First-principles data

r2SCAN meta-GGA predicts that PdAuAl₄ in R3̄m, No. 166 has a transparency bandwidth above the lowest plasmon energy of 0.00 eV, a hyperbolic bandwidth of 0.00 eV, a chroma in the L*a*b* color space of 60, a lightness in CIE L*a*b* colour space of 89, an a* of -1 and a b* value of 60.
r2SCAN+rVV10 predicts that Ca₃ZrN₄ in I4/mmm, No. 139 has a transparency bandwidth above the lowest plasmon energy of 0.00 eV, a hyperbolic bandwidth of 0.22 eV, a chroma in the L*a*b* color space of 11, a lightness in CIE L*a*b* colour space of 60, an a* of 3 and a b* value of 11.
r2SCAN meta-GGA predicts that NaW2O6 in Fm-3m has a transparency bandwidth above the lowest plasmon energy of 1.46 eV, a hyperbolic bandwidth of 0.00 eV, a chroma in the L*a*b* color space of 68, a lightness in CIE L*a*b* colour space of 35, an a* of 68 and a b* value of 4.
r2SCAN meta-GGA gives K2Au in Pnma a transparency bandwidth above the lowest plasmon energy of 0.61 eV, a hyperbolic bandwidth of 0.00 eV, a chroma in the L*a*b* color space of 65, a lightness in CIE L*a*b* colour space of 69, an a* of -5 and a b* value of 65.
r2SCAN meta-GGA predicts that Li₂Au in Fm3̄m, No. 225 has a transparency bandwidth above the lowest plasmon energy of 0.16 eV, a hyperbolic bandwidth of 0.00 eV, a chroma in the L*a*b* color space of 29, a lightness in CIE L*a*b* colour space of 88, an a* of -7 and a b* value of 28.
r2SCAN+rVV10 gives WOBr2 in C2/m a transparency bandwidth above the lowest plasmon energy of 0.64 eV, a hyperbolic bandwidth of 2.04 eV, a chroma in the L*a*b* color space of 27, a lightness in CIE L*a*b* colour space of 63, an a* of 4 and a b* value of 27.
r2SCAN+rVV10 predicts that Lu2HBr2 in R-3m has a transparency bandwidth above the lowest plasmon energy of 0.77 eV, a hyperbolic bandwidth of 0.27 eV, a chroma in the L*a*b* color space of 7, a lightness in CIE L*a*b* colour space of 61, an a* of -1 and a b* value of -7.
r2SCAN meta-GGA predicts that Li3OsO4 in Cmmm has a transparency bandwidth above the lowest plasmon energy of 0.00 eV, a hyperbolic bandwidth of 0.54 eV, a chroma in the L*a*b* color space of 21, a lightness in CIE L*a*b* colour space of 55, an a* of 21 and a b* value of 4.